Calculated properties

amorphous SiO2 on amorphous InGaZnO4 (model 2), O atom (bonded to 1 H at 0.97 Å, 1 Si at 1.69 Å and 1 In at 2.25 Å; bonded to the added H; 0.8 Å into the amorphous SiO2 from the interface) at N on O's site with added H (charge +5; spin moment 1 μB; 0.9 Å into the amorphous InGaZnO4 from the interface) in a stack by PBEsol ΔSCF on HSE06 geometries (remark: atoms' shifts narrowly missed their lab check; one small model of the interface; the mean of any spin-split line; includes a wider rearrangement of the stack; an unsure alignment; atoms move off their sites) → EB(O 1s, with defect) − EB(O 1s, same atom without defect) 3.06 eV
hydroxyl-covered hexagonal La2O3(0001) bearing 10.0 OH groups per square nanometer, O atom (in CHO2; bonded to C, and to 2 La of the surface; accepting an H bond from O) of the adsorbed product of the step OH* + HCOOH → O2CH* + H2O, coverage 0.83 × 10¹⁴ cm⁻² by PBEsol ΔSCF on r²SCAN+rVV10 geometries (remark: not checked against measurements; one of several forms of this termination; the surface is metastable, as it has a lower form; the product may have lower forms; a little less sure, as it converged slowly) → O 1s binding energy minus that of O bonded to C in gaseous HCOOH -3.06 eV
hydroxylated monoclinic ZrO2(-111), with 4.5 bridging OH per nm², O atom (bonded to H and O, and to Zr of the surface; donating an H bond to O) of intact adsorbed H2O2, coverage 0.75 per nm² by r²SCAN ΔSCF on r²SCAN+rVV10 geometries (remark: not checked against measurements; at best metastable, as a reacted form is lower; a bond of the surface opens; less sure, as electrons probably drifted into a level that the hole pulls down) → ΔBE(O 1s) vs. O bonded to H and O in H2O2(g) -2.88 eV, O 1s final-state shift referenced to the O bonded to O and H in H2O2(g) -2.57 eV
amorphous oxide with a metal composition of In:Ga:Zn = 2:3:1, O atom (neighbours Ga at 1.85 Å (which has 5 O), Ga at 1.87 Å (5 O), In at 2.21 Å (5 O)), defect-free, melt-quenched sample 8 by HSE06 ΔSCF on r²SCAN geometries (remark: not checked against measurements; a learned potential made the glass) → EB(O 1s) − ⟨EB(O 1s, defect-free film)⟩ -0.11 eV
amorphous InGaZnO4 (cooled at 3 K/ps), O atom (neighbours Ga at 1.96 Å (which has 4 O), In at 2.09 Å (5 O), In at 2.17 Å (5 O), Zn at 2.25 Å (5 O); 1.8 Å from the defect) at an O vacancy (charge +2; the missing O was bonded to 2 In and 1 Ga; nearest metals In at 2.0 Å, Ga at 2.1 Å, Ga at 2.5 Å, In at 2.7 Å and Ga at 3.3 Å) by r²SCAN ΔSCF (remark: not checked against measurements; a learned potential made the glass; without the cell's charged background, about 0.2 eV higher per unit of positive charge) → EB(O 1s) − ⟨EB(O 1s, defect-free film)⟩ 0.43 eV
HZO in Pc, no. 7, zirconium vacancy defect adjacent to tungsten at the hafnium position, polar orthorhombic phase, Hf and Zr in alternate (001) planes, charge 0, atom: O with 1 O at 1.49 Å and 1 Hf at 2.11 Å, 1.7 Å from the defect by PBEsol ΔSCF on r²SCAN geometries (remark: such values missed their lab check) → O 1s core-level shift relative to the same site in the perfect crystal 1.35 eV, ΔEB(O 1s) relative to the perfect-crystal O site average 1.12 eV
amorphous La2O3/amorphous HfO2 heterostructure, O atom (bonded to 4 La at 2.35 to 2.54 Å; 2.4 Å from the defect's centre; 3.1 Å into the amorphous La2O3 from the interface) at an O vacancy (charge +2; 3.5 Å into the amorphous La2O3 from the interface) in a stack by PBEsol ΔSCF on HSE06 geometries (remark: atoms' shifts narrowly missed their lab check; one small model of the interface; includes a wider rearrangement of the stack) → O 1s CLS vs. mean BE inside defect-free a-La2O3 0.26 eV, initial-state term of the O 1s XPS chemical shift, measured from the mean peak position within the amorphous La2O3 layer of the model without the defect 0.30 eV, O 1s CLS, screening part (ref. mean line inside defect-free a-La2O3) -0.04 eV
monoclinic-phase (001) HfO2 on top of a-SiO2, O atom (bonded to 1 Si at 1.59 Å and 1 Hf at 1.96 Å with an angle of 154°; 3.2 Å from the defect's centre; 1.5 Å into the amorphous SiO2 from the interface) at an O vacancy with added 2 H (charge 0; 1.2 Å into the monoclinic HfO2 from the interface) in a stack by HSE06 ΔSCF (remark: atoms' shifts narrowly missed their lab check; one small model of the interface) → EB(O 1s, with defect) − EB(O 1s, same atom without defect) 0.11 eV
amorphous Al2O3/amorphous SiO2 heterostructure, O atom (bonded to 3 Al at 1.81 to 1.95 Å; 2.0 Å from the defect's centre; 3.0 Å into the amorphous Al2O3 from the interface) at an O vacancy (charge +2; 3.7 Å into the amorphous Al2O3 from the interface) in a stack by HSE06 ΔSCF (remark: atoms' shifts narrowly missed their lab check; one small model of the interface; includes a wider rearrangement of the stack) → O 1s CLS vs. mean BE inside defect-free a-Al2O3 0.98 eV
low-cristobalite SiO2 (101) facet terminated by single silanols at 4.9/nm², O atom (in C4H13N2O3Si; bonded to O and Si) of the adsorbed product of the step O-SiH(NMe2)2* + O3 → O-Si(NMe2)2(OOOH)* (earlier: SiH(NMe2)3 binds at O-H and loses NMe2 as HNMe2), coverage 0.61 × 10¹⁴ cm⁻² by r²SCAN ΔSCF on r²SCAN+rVV10 geometries (remark: not checked against measurements; the product may have lower forms; less sure, as electrons probably drifted into a level that the hole pulls down) → BE(O 1s) − BE(O 1s, O bonded to O in O3 gas) -3.23 eV, screening contribution to the O 1s binding energy shift vs. O bonded to O in gaseous O3 -1.79 eV
amorphous Ga2O3, O atom (neighbours Ga at 1.84 Å (which has 4 O), Ga at 1.90 Å (5 O), Ga at 2.01 Å (5 O)), defect-free, quenched sample 7 by LAK ΔSCF on r²SCAN geometries (remark: not checked against measurements; a learned potential made the glass) → EB(O 1s) − ⟨EB(O 1s, defect-free film)⟩ -0.75 eV
bare Pd(111) slab, O atom (in C6H5CoO; bonded to C) of the adsorbed product of the step CoCp(CO)2 → Co(C5H5)(CO)* + CO*, coverage 0.95 × 10¹⁴ cm⁻² by r²SCAN ΔSCF on r²SCAN+rVV10 geometries (remark: not checked against measurements; may be in another magnetic state; the product may have lower forms) → ΔEB(O 1s) + Φ(adsorbate-free surface), relative to gaseous (C5H5)Co(CO)2, O bonded to C -2.60 eV, initial-state part of the O 1s shift (relative to O bonded to C in gaseous CoCp(CO)2, after adding the adsorbate-free surface's work function) 0.29 eV, final-state (screening) part of the O 1s shift (relative to O bonded to C in gaseous CoCp(CO)2, after adding the adsorbate-free surface's work function) -2.89 eV
amorphous HfO2 capacitor with TiN(001) electrodes, O atom (bonded to 2 Hf at 1.90 to 1.97 Å with an angle of 132°; 2.3 Å from the defect's centre; 2.3 Å into the amorphous HfO2 from the electrode's outer plane) at a Ti vacancy (in the electrode's outer plane) in a stack by r²SCAN ΔSCF (remark: atoms' shifts narrowly missed their lab check; one small model of the interface; the stack has a lower, rebuilt form) → EB(O 1s, with defect) − EB(O 1s, same atom without defect) -0.65 eV
a-Ga-Zn-O (cation ratio Ga:Zn = 1:2), O atom (of a hydroxyl; neighbours Ga at 1.99 Å (which has 3 O), Zn at 2.01 Å (4 O), Zn at 2.08 Å (4 O); H at 1.033 Å; 1.03 Å from the defect) at interstitial H (charge -1; as a hydroxyl; nearest metals Ga at 2.4 Å, Zn at 2.5 Å, Zn at 2.5 Å, Zn at 2.7 Å and Zn at 2.7 Å) by LAK ΔSCF on r²SCAN geometries (remark: a learned potential made the glass; metals trap two of the electrons, and in HSE06 such forms are almost never as stable as charge +1; includes a lasting rearrangement of the glass; without the cell's charged background, about 0.2 eV higher per unit of positive charge) → EB(O 1s) − ⟨EB(O 1s, defect-free film)⟩ 1.07 eV
a-In-Ga-O (cation ratio In:Ga = 1:1), O atom (of a hydroxyl; neighbours In at 2.18 Å (which has 5 O), In at 2.18 Å (6 O), In at 2.39 Å (6 O); H at 0.976 Å; 0.98 Å from the defect) at interstitial H (charge +1; as a hydroxyl; nearest metals In at 2.5 Å, In at 2.6 Å, In at 2.7 Å, Ga at 2.8 Å and Ga at 2.8 Å) by HSE06 ΔSCF on r²SCAN geometries (remark: a learned potential made the glass; includes a lasting rearrangement of the glass; without the cell's charged background, about 0.2 eV higher per unit of positive charge) → EB(O 1s) − ⟨EB(O 1s, defect-free film)⟩ 1.70 eV
amorphous oxide with a metal composition of In:Ga:Zn = 3:1:1, O atom (neighbours Ga at 1.84 Å (which has 4 O), In at 2.12 Å (5 O), In at 2.13 Å (6 O), In at 2.47 Å (6 O); 2.4 Å from the defect) at an O vacancy holding one H (charge +1; as H on metal; the missing O was bonded to 3 In; nearest metals In at 2.0 Å, In at 2.1 Å, In at 2.3 Å, Zn at 2.8 Å and Ga at 3.3 Å) by HSE06 ΔSCF on r²SCAN geometries (remark: not checked against measurements; a learned potential made the glass; includes a lasting rearrangement of the glass; without the cell's charged background, about 0.2 eV higher per unit of positive charge) → EB(O 1s) − ⟨EB(O 1s, defect-free film)⟩ 0.48 eV